DFT results

Q: What does TASK give for a missing Si atom near the interface of SiO2 on the polar faces of 4H-SiC (Si-terminated (0001) 4H-SiC/SiO2 interface 1, site 5.8 Å from it on the 4H-SiC side, bonded to 4 C) (remark: one site in one model; a metastable level in HSE06; the same calculation in HSE06 missed its lab check)?
A: The transition level above valence band of 4H-SiC (-1/-2) is 2.00 eV.